- TlAgBiF<sub>6</sub> (Cmmm): r²SCAN V/N 16 Å3/atom
- Ga<sub>2</sub>HfTe<sub>5</sub> (Cmcm), non-spin-polarized: r2SCAN+rVV10 formation energy per atom -0.6 eV/atom
- YMnCoSi<sub>2</sub> (P4/nmm): r²SCAN maximum local magnetic moment 3.25 μB, net magnetization 0.00 T, absolute value of the spin polarization at E<sub>F</sub> 0.00 %, min(E<sub>non</sub>-FM) − E<sub>FM</sub> -18 meV per magnetic atom
- theta-Al<sub>2</sub>O<sub>3</sub>: r²SCAN density 3.62 g/cm3, energy of cohesion 6.43 eV/atom; vs lab value: density = 3600 kg/m³, or 3.6 g/cm³ (θ, approximate value); Al2O3 (phase not stated): cohesive energy = 3077 kJ/mol (298 K, atomisation enthalpy at 25 C, from thermochemical cycle)
- ordered Cs<sub>1.75</sub>K<sub>0.25</sub>TlMnBr<sub>2</sub>Cl<sub>4</sub> (C2): HSE calculated band-gap energy 0.8 eV
- PtWSe<sub>4</sub> (P4<sub>2</sub>/mcm): r2SCAN+rVV10 formation energy per atom -0.3 eV/atom
- CoRhPt (I4mm): r²SCAN V/N 14 Å3/atom
- GeO2 (P21/c): HSE E (HSE06) 381 GPa, G<sub>HSE06</sub> 152 GPa, bulk modulus of elasticity 259 GPa; vs lab value: GeO2 (amorphous): shear modulus = 18 GPa, bulk modulus = 23.9 GPa; GeO2 (amorphous, glass): Young's modulus = 43.3 GPa
- Li<sub>2</sub>BeO<sub>2</sub> (P2): r²SCAN V/N 8 Å3/atom
- LuMgFe<sub>4</sub>Si<sub>4</sub> (P4/mmm): r²SCAN modulus of rigidity 52 GPa, elastic modulus (E) 136 GPa
- CoAlCrBSe<sub>6</sub> (P3): r2SCAN+rVV10 (remark: the magnetic order is undecided) maximum local magnetic moment 3.01 μB, net magnetization 0.17 T, absolute value of the spin polarization at E<sub>F</sub> 17 %, min(E<sub>non</sub>-FM) − E<sub>FM</sub> 0.0 meV per magnetic atom
- Ba<sub>3</sub>SiSe<sub>5</sub> (P6<sub>3</sub>mc): diffusion Monte Carlo on cohesion (with LDA's fixed nodes) E<sub>coh</sub> (DMC) 4.41 eV/atom